Computed values

When Ag diffusion along the Si-terminated 3C-SiC(111)/Cu(111) coincidence interface (13:9 coincidence cell, rotation angle 13.9°, SiC strained by -1.4% and -1.4%) is calculated with RPBE (remark: the same calculation in r2SCAN missed its lab check; an idealized interface), the migration barrier of the pair of substitutional Ag and a vacancy on Cu sites (along [-101]) is 0.63 eV and the migration barrier of the pair of substitutional Ag and a vacancy on Cu sites (along [1-21]) is 0.63 eV.